alpha-quartz SiO2 in P3221, B on Si's site next to interstitial H, charge +1, spin 1/2, about C1 symmetry, nucleus: O with 1 B at 1.41 Å and 1 Si at 1.65 Å, 2.24 Å from the atom with the most spin / DD-PBE0 on HSE06 geometries (remark: HSE06, which gave the structure, may spread the hole too far) / isotropic ¹⁷O HFCC: -29.7 MHz / ¹⁷O anisotropic hfi parameter (A∥ − a)/2: -45.1 MHz / C_Q(¹⁷O): 6.78 MHz / Voronoi spin population of the atom: 0.257 electrons
monoclinic HfO2, Mn substituting for Hf (Mn_Hf), charge 0, spin 3/2, about C1 symmetry, nucleus: O with 1 Mn at 2.03 Å and 3 Hf at 2.16 to 2.27 Å, 2.03 Å from the atom with the most spin / r2SCAN on HSE06 geometries (remark: in a test radical the isotropic part was over 25% off the all-electron value) / isotropic ¹⁷O HFCC: 0.21 MHz / ¹⁷O anisotropic hfi parameter (A∥ − a)/2: 1.75 MHz
monoclinic ZrO2, Cu substituting for Zr (Cu_Zr), charge +1, spin 1, about C1 symmetry, nucleus: O with 2 Zr at 2.07 to 2.10 Å and 1 O at 2.30 Å, 2.72 Å from the atom with the most spin / PBEsol on HSE06 geometries (remark: a lower, rearranged state exists) / isotropic ¹⁷O HFCC: -13.2 MHz / ¹⁷O anisotropic hfi parameter (A∥ − a)/2: -44.3 MHz / C_Q(¹⁷O): -8.75 MHz / Voronoi spin population of the atom: 0.632 electrons
beta-Ga2O3 in C2/m, F on O's site next to a vacancy of Ga, charge 0, spin 1, on the Ga site with 4 O at a mean 1.84 Å and the O site with 3 Ga at a mean 1.91 Å, about C1 symmetry, nucleus: O with 3 Ga at 1.87 to 2.01 Å, 3.18 Å from the atom with the most spin / PBEsol on HSE06 geometries / isotropic ¹⁷O HFCC: -16.3 MHz / ¹⁷O anisotropic hfi parameter (A∥ − a)/2: -35.2 MHz / Voronoi spin population of the atom: 0.452 electrons
wurtzite ZnO in P63mc, F on O's site next to N on O's site, charge +1, spin 1/2, about Cs symmetry, nucleus: O with 4 Zn at 1.97 to 1.99 Å, 3.16 Å from the atom with the most spin, mean of 2 alike / DD-PBE0 on HSE06 geometries / isotropic ¹⁷O HFCC: -12.1 MHz / ¹⁷O anisotropic hfi parameter (A∥ − a)/2: -8.46 MHz / C_Q(¹⁷O): -0.89 MHz / Voronoi spin population of the atom: 0.048 electrons
anatase TiO2, Sn substituting for Ti (Sn_Ti), charge +1, spin 1/2, about C2v symmetry, nucleus: O with 2 Ti at 2.13 Å and 1 Sn at 2.19 Å, with the most spin / r2SCAN on HSE06 geometries (remark: in a test radical the isotropic part was over 25% off the all-electron value) / isotropic ¹⁷O HFCC: -94.1 MHz / ¹⁷O anisotropic hfi parameter (A∥ − a)/2: -118 MHz
Ga1 In1 O4 Zn1 in P2/m, O interstitial (O_i), Ga and Zn ordered in rows, charge +1, spin 1/2, about Cs symmetry, nucleus: O with 1 O at 1.31 Å, 1 Ga at 2.04 Å and 1 In at 2.31 Å, part of the defect and with the most spin / DD-PBE0 on HSE06 geometries (remark: the state is in doubt) / isotropic ¹⁷O HFCC: -41.9 MHz / ¹⁷O anisotropic hfi parameter (A∥ − a)/2: -85.4 MHz / Voronoi spin population of the atom: 0.488 electrons
sapphire (Al2O3), defect pair of an Al vacancy and H at an interstitial site (V_Al–H_i), charge 0, spin 1, about C1 symmetry, nucleus: O with 3 Al at 1.80 to 1.88 Å, 2.8 Å from the atom with the most spin / DD-PBE0 on HSE06 geometries (remark: the ground state is unsure) / isotropic ¹⁷O HFCC: -5.58 MHz / ¹⁷O anisotropic hfi parameter (A∥ − a)/2: -2.81 MHz / C_Q(¹⁷O): -1.90 MHz / Voronoi spin population of the atom: 0.037 electrons
bixbyite In2O3 in Ia-3, Sn on In's site next to a vacancy of In, charge -1, spin 1/2, on the In site with 6 O at a mean 2.18 Å and the In site with 6 O at a mean 2.19 Å, about C1 symmetry, nucleus: O with 3 In at 2.10 to 2.13 Å, 3.04 Å from the atom with the most spin / DD-PBE0 on HSE06 geometries (remark: this charge is never the stable one) / isotropic ¹⁷O HFCC: -9.67 MHz / ¹⁷O anisotropic hfi parameter (A∥ − a)/2: -7.12 MHz / C_Q(¹⁷O): 3.01 MHz / Voronoi spin population of the atom: 0.041 electrons
ordered Hf0.5Zr0.5O2 in Pc, H at an interstitial site (H_i), polar orthorhombic phase, Hf and Zr in alternate (001) planes, charge 0, spin 1/2, about C1 symmetry, nucleus: O with 2 Zr at 2.12 to 2.29 Å and 2 Hf at 2.13 to 2.20 Å, 2.29 Å from the atom with the most spin / DD-PBE0 on HSE06 geometries (remark: this charge is never the stable one) / isotropic ¹⁷O HFCC: -4.82 MHz / ¹⁷O anisotropic hfi parameter (A∥ − a)/2: -3.06 MHz / C_Q(¹⁷O): -1.25 MHz / Voronoi spin population of the atom: 0.030 electrons